Crystal	Functional	Remark	Result
individual Hf atom on the (111) surface of Rh	r2SCAN+rVV10	this method missed its lab check on barriers; the slab's magnetism may be an artefact	hopping diffusion barrier in the easiest direction 0.327 eV
a single Si adatom on Mo(211)	RPBE	the same calculation in r2SCAN+rVV10 missed its lab check on barriers	hopping diffusion barrier in the easiest direction 0.537 eV; hopping diffusion barrier in the second easiest direction 1.742 eV; barrier for exchange with a surface atom 1.559 eV